DFT results

BaSr2MgBr8 (space group P2/m) / r2SCAN+rVV10 shifted to the HSE06 gap / refractive index at 589 nm for light polarized at 33° to a 1.77 / n(589 nm) at 32° from c 1.78 / b-axis refractive index at 589 nm 1.80
CeCsTe₃Zn (space group Cmcm) / r2SCAN+rVV10 shifted to the HSE06 gap / n (E ∥ a, λ = 589 nm) 2.54 / b-axis refractive index at 589 nm 2.38 / refractive index for 589 nm light polarised parallel to the c-axis 2.55
KPb₂RbSb₂ (space group P3m1) / r2SCAN+rVV10 shifted to the HSE06 gap / ordinary index n_o at 589 nm (E ⊥ c) 4.51 / refractive index for 589 nm light polarised parallel to the c-axis 2.84
B₂H₂In₂Na₂O₁₈P₄ (space group P2₁/c) / r2SCAN shifted to the HSE06 gap / b-axis refractive index at 589 nm 1.60 / refractive index at 589 nm for light polarized at 19° to a 1.61 / n(589 nm) at 51° from c 1.62